Formula  Space group  experimental value  Functional  Formation enthalpy [eV/atom]
Sc(CN2)F  Pmmm  -  r2SCAN  -1.75
TiWC2  P6_3/mmc  -  r2SCAN  -0.60
LiGa3  I4/mmm  -  PBE  -0.18
InSiP2N5  P2_12_12_1  -  r2SCAN  -0.51
SrPd2Bi2  P4/nmm  -  PBE  -0.59
RbReO4  P21/c  RbReO4 (I41/a): formation enthalpy = -256.9 kcal/mol (298 K)  r2SCAN  -2.03
Y5GaAl2Si7  P-6m2  -  r2SCAN  -0.61
LiCoAlSi  F-43m  -  r2SCAN  -0.34
Mg2FeRuB2  F222  -  r2SCAN  -0.07
AgBTe2  I-42d  -  r2SCAN+rVV10  0.15
TlIr2O4  P2/m  -  vdW-DF3-opt2  -0.70
Ag3NbTe4  P-43m  -  r2SCAN+rVV10  -0.25
BiIrTe  P2_13  -  rev-vdW-DF2  -0.20
Ba3YbB8S16  P422  -  r2SCAN  -1.09
RhTe2 (rhodium ditelluride)  C2/m  -  r2SCAN+rVV10  -0.48
CaRh2Si2  I4/mmm  -  PBEsol  -1.02